First-principles data

The recoil ejection of O from the surface of α-cristobalite SiO₂(101) surface with 4.9 F atoms per nm² (kick 50° from the outward normal at a random open azimuth to the O atom, which has 2 O-Si bonds to the surface and lies 1.42 Å below the highest atom, 1.63 nm² cell at 0 K) was studied in RPBE on r2SCAN geometries (remark: not checked against measurements), where its neutral O removal energy at frozen geometry equals 8.74 eV.
The recoil ejection of F from the surface of Si0.5Ge0.5(100)-(2×1), with one H on each dimer atom, then modified (H replaced by F: 3.3 per nm²) (kick along the outward normal to the F atom, which has 1 F-Si bond to the surface and is outermost, 1.22 nm² cell at 0 K) was studied in HSE06 on r2SCAN geometries (remark: not checked against measurements), where its neutral F removal energy at frozen geometry equals 5.73 eV.
Within HSE06 on r2SCAN geometries, the recoil ejection of Br from the surface of initially bare Si(100), with buckled dimers (p(2×2)), then modified (added HBr: 3.4 per nm²) (kick along the outward normal to the Br atom, which has 1 Br-Si bond to the surface and is outermost, 1.18 nm² cell at 0 K) (remark: the same calculation in r2SCAN missed its lab check on differences between elements' cohesive energies) is found to have a neutral Br removal energy at frozen geometry of 3.60 eV.
Within r2SCAN+rVV10 on r2SCAN geometries, the recoil ejection of Cl from the surface of hydroxylated monoclinic HfO2(-111), with 2.3 terminal OH and 2.3 bridging OH per nm², then modified (OH replaced by Cl: 0.8 per nm²) (kick along the outward normal to the Cl atom, which has 3 Cl-Hf bonds to the surface and is outermost, 1.31 nm² cell at 0 K) (remark: not checked against measurements) is found to have a neutral Cl removal energy at frozen geometry of 5.63 eV.
The recoil ejection of Al from the surface of clean NiAl(110) surface (kick along the outward normal to the Al atom, which has 6 Al-Ni and 4 Al-Al bonds to the surface and is outermost, 0.92 nm² cell at 0 K) was studied in r2SCAN+rVV10 on r2SCAN geometries (remark: not checked against measurements), where its neutral Al removal energy at frozen geometry equals 6.47 eV.
The recoil ejection of N from the surface of clean GaN(101̄0) surface (kick 25° from the outward normal at a random open azimuth to the N atom, which has 3 N-Ga bonds to the surface and is outermost, 0.99 nm² cell at 0 K) was studied in RPBE on r2SCAN geometries (remark: not checked against measurements), where its neutral N removal energy at frozen geometry equals 6.42 eV.
Within PBEsol on r2SCAN geometries, the recoil ejection of OH from the surface of hydroxylated monoclinic ZrO2(-111), with 4.5 bridging OH per nm² (kick along the outward normal to the group OH as a whole, which has 2 O-Zr bonds to the surface and whose O lies 0.39 Å below the highest atom, 1.33 nm² cell at 0 K) (remark: not checked against measurements) is found to have a frozen-geometry removal energy E_rem of neutral OH of 5.89 eV.
Within HSE06 on r2SCAN geometries, the recoil ejection of H from the surface of β-Si3N4(0001) with 6.0 Cl and 6.0 NH per nm² (kick along the outward normal to the H atom, which has 1 H-N bond to the surface and lies 1.01 Å below the highest atom, 1.50 nm² cell at 0 K) (remark: not checked against measurements) is found to have a neutral H removal energy at frozen geometry of 5.11 eV.
Within PBEsol on r2SCAN geometries, the recoil ejection of F from the surface of initially bare TiN(100), then modified (N replaced by 3 F: 1.4 per nm²) (kick along the outward normal to the F atom, which has 1 F-Ti bond to the surface and is outermost, 0.71 nm² cell at 0 K) (remark: not checked against measurements) is found to have a neutral F removal energy at frozen geometry of 6.25 eV.
Within PBEsol on r2SCAN geometries, the recoil ejection of Mo from the surface of clean (110)-oriented molybdenum surface (kick along the outward normal to the Mo atom, which has 10 Mo-Mo bonds to the surface and is outermost, 0.84 nm² cell at 0 K) (remark: the same calculation in r2SCAN missed its lab check on differences between elements' cohesive energies) is found to have a neutral Mo removal energy at frozen geometry of 8.95 eV.
The recoil ejection of Br from the surface of copper (111) (clean starting surface, added bromine coverage 6.1 nm⁻²) (kick along the outward normal to the Br atom, which has 3 Br-Cu bonds to the surface and is outermost, 0.66 nm² cell at 0 K) was studied in r²SCAN (remark: this method missed its lab check on differences between elements' cohesive energies), where its neutral Br removal energy at frozen geometry equals 3.25 eV.
The recoil ejection of W from the surface of clean (110)-oriented tungsten surface (kick along the outward normal to the W atom, which has 10 W-W bonds to the surface and is outermost, 0.85 nm² cell at 0 K) was studied in PBEsol on r2SCAN geometries (remark: the same calculation in r2SCAN missed its lab check on differences between elements' cohesive energies; the free atom's calculated spin isn't the real one's), where its neutral W removal energy at frozen geometry equals 11.37 eV.
The recoil ejection of N from the surface of clean AlN(101̄0) surface (kick along the outward normal to the N atom, which has 3 N-Al bonds to the surface and is outermost, 0.93 nm² cell at 0 K) was studied in HSE06 on r2SCAN geometries (remark: not checked against measurements), where its neutral N removal energy at frozen geometry equals 8.84 eV.
The recoil ejection of SO from the surface of monolayer of MoS2, then modified (added O: 0.7 per nm²) (kick along the outward normal to the group SO as a whole, which has 3 S-Mo bonds to the surface and whose S lies 1.47 Å below the highest atom, 1.40 nm² cell at 0 K) was studied in HSE06 on r2SCAN geometries (remark: not checked against measurements), where its frozen-geometry removal energy E_rem of neutral SO equals 3.66 eV.
Within PBEsol on r2SCAN geometries, the recoil ejection of O from the surface of rearranged form of bare β-Ga2O3(010) (kick along the outward normal to the O atom, which has 2 O-Ga bonds to the surface and is outermost, 1.37 nm² cell at 0 K) (remark: not checked against measurements) is found to have a neutral O removal energy at frozen geometry of 6.65 eV.
The recoil ejection of O from the surface of fluorinated α-Al2O3(0001), with 15.3 bridging F per nm² (kick along the outward normal to the O atom, which has 4 O-Al bonds to the surface and lies 2.07 Å below the highest atom, 1.37 nm² cell at 0 K) was studied in RPBE on r2SCAN geometries (remark: not checked against measurements), where its neutral O removal energy at frozen geometry equals 9.33 eV.